[rev-vdW-DF2] rhodium bismuth sulfide Rh3Bi2S2 (R-3m), neutral bismuth vacancy defect (6-fold site), 28-atom cell, from the pure elements (remark: doubtful: it includes the strain energy of another functional's geometry): formation energy E_f = 2.01 eV
[DFT-r2SCAN] silver rhodium fluoride AgRhF4 (P2_1/c), neutral fluorine self-interstitial, 24-atom cell, from the pure elements: formation energy E_f = -0.17 eV
[DFT (LDA)] AgAl5 (P3m1), neutral Al vacancy (site 2 of 10), 48-atom cell, Al-rich (remark: doubtful: it includes the strain energy of another functional's geometry): formation energy E_f = 0.54 eV
[DFT-r2SCAN] Y2RhGa6 (P-3), neutral N interstitial, 27-atom cell, from the pure elements: formation energy E_f = 0.01 eV
[DFT-r2SCAN] Rh-Cu-Al compound Rh14CuAl (P4/mmm), neutral copper antisite on the rhodium site (site 2 of 5), 32-atom cell, from the pure elements: formation energy E_f = 0.51 eV
[DFT-r2SCAN] tantalum molybdenum ruthenium germanide TaMo2RuGe8 (Pm), neutral interstitial boron, 24-atom cell, from the pure elements: formation energy E_f = 2.05 eV
[DFT-PBEsol] niobium aluminum antimonide Nb2AlSb3 (P-4m2), neutral interstitial helium, 24-atom cell, from the pure elements: formation energy E_f = 2.61 eV
[DFT-PBEsol] V-Cr-Al compound V3Cr2Al2 (R-3m), neutral aluminum antisite on the vanadium site (next to 6 Al, 4 Cr and 4 V), 28-atom cell, from the pure elements: formation energy E_f = -0.12 eV